compound & symmetry & system & theory & remark & defect formation energy [eV] \\
\hline
W2Mo3AlN6 & P3m1 & neutral W vacancy (site 2 of 2), 48-atom cell, from the pure elements & BLYP & doubtful: it includes the strain energy of another functional's geometry & 0.75 \\
Ga$_2$SSe$_2$ & Cm & neutral hydrogen at an interstitial site, 30-atom cell, from the pure elements & HSE06 hybrid DFT & doubtful: it includes the strain energy of another functional's geometry & 1.59 \\
Cu$_3$Ge & P6$_3$/mmc & neutral germanium monovacancy, 24-atom cell, Cu-rich & DFT-LDA & doubtful: it includes the strain energy of another functional's geometry & 1.48 \\
Ge3As2P & C2/m & neutral Ge vacancy (next to 3 As and 1 Ge), 36-atom cell, from the pure elements & MACE-MPA-0 (machine-learned potential) & doubtful: it includes the strain energy of another functional's geometry & 1.72 \\